DFT results

formula; symmetry; case; theory; result
AlB₄W; P6/mmm, hexagonal; -; rev-vdW-DF2; DOS within ~0.2 eV of EF 0.349 states/eV per atom
BaAgC2; P4/mmm; -; LAK; DOS within ~0.2 eV of EF 1.007 states/eV per atom
niobium germanium carbide MAX phase; -; -; LDA; DOS within ~0.2 eV of EF 0.367 states/eV per atom
Pt3Ni2Au; P4/mmm; at 10 GPa; HISS; "DOS within ~0.2 eV of EF 0.302 states/eV per atom; spin polarization ratio near the Fermi energy -22.80 %; highest spin moment of any atom 1.408 μ_B"